Ti2GeSiO8 (space group C2/m), on the lattice of Sn2GeSiO8 by HSEsol -> computed lowest direct bandgap 2.405 eV
ZnSe (zinc selenide) by B3PW91 -> computed lowest direct bandgap 2.595 eV [experimental value: band gap 2.8 eV (bulk)]
trigonal ZrCaCSe (space group No. 156) by vdW-DF -> computed lowest direct bandgap 1.084 eV
orthorhombic PbBeF₄ (space group No. 62), at 1 GPa by HSE06@PBE -> computed lowest direct bandgap 6.601 eV
hexagonal GeSiC₂ (space group No. 187), [0001] axis strained uniaxially by +1% by HSE06@PBE -> computed lowest direct bandgap 2.339 eV
tetragonal SnTi₂SrO₆ (space group No. 123) by mBJ -> computed lowest direct bandgap 1.938 eV
HfSnO4 (space group Cmmm), -2.4% uniaxial strain along [001] by GW (G0W0 from PBE) -> computed lowest direct bandgap 4.133 eV
SnGeS4 (space group I-4), +2.4% uniaxial strain along [100] by mBJ -> computed lowest direct bandgap 2.994 eV